DFT results

crystal & system & functional & remark & result \\
\hline
SiCl2 on NH-terminated TiN(111), with 1 ML NH in the next-layer N sites & molecularly adsorbed at 1.08 per nm² & rev-vdW-DF2 & an idealized termination & shortest adsorbate–surface Si–N distance 1.77 Å \\
SiH2(NHtBu)2 adsorbed on bare cubic TaN(100), distorted & molecularly adsorbed at 0.65 per nm² & rev-vdW-DF2 & the thin slab distorts; the surface is metastable, as it has a lower form & shortest adsorbate–surface Si–N distance 1.75 Å \\
SiHCl3 adsorbed on amorphous Si3N4 with 4.3 NH2 and 4.3 NH per nm² & coverage 0.86 per nm², intact & r2SCAN+rVV10 & one small patch, and a learned potential made the glass; the surface is metastable, as it has a lower form & shortest adsorbate–surface Si–N distance 2.06 Å; d_min(H···Cl) for N-H···Cl hydrogen bonds donated by the surface 2.31 Å; largest change in Si–Cl bond distance upon adsorption 0.175 Å; largest change in Si–H bond distance upon adsorption -0.002 Å \\